First-principles data

| formula | functional | remark | transition-state energy relative to the adsorbed reactant [eV] |
|---|---|---|---|
| the reaction cyclo[C(CHCH)CHCHCHCHCH]* → cyclo[C(CHC)CHCHCHCHCH]* + H* on Ru(10-11) | r2SCAN+rVV10//rev-vdW-DF2 | the same calculation in rev-vdW-DF2 missed its lab check | 0.37 |